Computed values

WC gives TiSiO4 (Pmc21) (remark: doubtful) a conduction-band effective mass of 2.13 m0.